| formula | symmetry | case | functional | remark | computed direct band gap [eV] |
|---|---|---|---|---|---|
| Fe4TiSi3 | P4/mmm | +1% biaxial strain in the (001) plane | r2SCAN | doubtful: the gap is so narrow that the bands may be crossed or inverted | 0.098 |
| C14H10 | P21 | at 1.5 GPa | rVV10 | - | 2.561 |